Calculated properties

r2SCAN+D3(BJ)-ATM gives wurtz-kesterite Ag<sub>2</sub>ZnSiS<sub>4</sub> (remark: doubtful: it includes the strain energy of another functional's geometry) a formation energy from the elements of -0.67 eV atom⁻¹.

MACE-MPA-0 (machine-learned potential) predicts that monoclinic MgHg<sub>2</sub>S<sub>3</sub> (Cc) (+3.6% axial strain along [010] at fixed cross-section) has an E<sub>strain</sub> of 7.923 meV atom⁻¹ and a longitudinal stress in uniaxial tension (+) or compression (−) of 2.681 GPa.

rev-vdW-DF2 gives orthorhombic N (Cmcm) (ε_[010] = -1.5%, uniaxial) (remark: doubtful: two programs disagree under rev-vdW-DF2) an average volume per atom of 21.2 Å^3/atom.

AM05 predicts that Sr2Ca2Bi2S (I4/mmm) (-4.5% uniaxial strain along [001], other dimensions held) has an E<sub>strain</sub> of 19.95 meV atom⁻¹ and a longitudinal stress in uniaxial tension (+) or compression (−) of -4.529 GPa.